formula	symmetry	case	method	remark	γ_surf [J/m²]	measured
Au1 Cu1 Sn1	I4/mmm, #139	(100) face, thickness t = 6.1 Å	HSE06	doubtful: it includes the strain energy of another functional's geometry	0.82	-
Au2 Mg2 Y1	I4/mmm, #139	(100) face, thickness t = 6.1 Å	HSE06	doubtful: it includes the strain energy of another functional's geometry	0.98	-
Au1 Cu4	I4/m, #87	(110) face, thickness t = 16.5 Å	HSE06	doubtful: it includes the strain energy of another functional's geometry	1.40	Cu0.8Au0.2 (alloy): mean surface energy 1.16 J/m² (1123 K)
In1 Pd2 Th2	P4/mbm, #127	(100) face, thickness t = 3.9 Å	r2SCAN+D3(BJ)-ATM+SOC	doubtful: it includes the strain energy of another functional's geometry	1.70	-
Cu7 Ni3	C2/m, #12	(100) face, thickness t = 12.4 Å	LDA	doubtful: it includes the strain energy of another functional's geometry	2.88	-
Ag2 I4 Te1	I4/m, #87	(100) face, thickness t = 8.0 Å	WC	doubtful: it includes the strain energy of another functional's geometry	0.26	-
Ag1 La1 Y1 Zn1	F-43m, #216	(110) face, thickness t = 7.7 Å	MACE-MPA-0 (machine-learned potential)	-	0.79	-
MoIr3Al2	P4/mmm	(110) surface, 4.1 Å film	vdW-DF3-opt1	doubtful: it includes the strain energy of another functional's geometry	2.74	-